[ωB97M-V//r2SCAN+rVV10] amorphous HfO2 with 6.7 OH per nm², reaction SiH3Cl → SiH3* + Cl*, 1.19 nm² cell (remark: not checked against measurements; one patch of a glass that a learned potential made; other bonds change too): adsorbed-product state energy with respect to the isolated reactants = -1.53 eV